Calculated properties

With PBE+D2, we obtain for GeMoAs2F4 in Amm2 (remark: doubtful) a conduction-band effective mass of 1.40 m_0.
Calculations on the barium titanium platinum oxide Ba4Ti2PtO10 in Cmce (uniaxial strain ε = +1% along [010]) with DFT (PBEsol) (remark: doubtful) yield a conduction-band effective mass of 1.60 m_0.
Calculations on the manganese zirconium titanium oxide Mn2ZrTiO6 in R3 with DFT (LDA) (remark: not the ground state) yield a conduction-band effective mass of 2.11 m_0.
Calculations on the vanadium cobalt silicide VCoSi in F-43m with DFT (PBEsol) yield a conduction-band effective mass of 0.33 m_0.